First-principles data

CaC₂S₂O₆F₆ (No. 148); r²SCAN+rVV10; effective mass of conduction electrons within the a–b plane: 0.71 m_e; me* along c: 2.1 m_e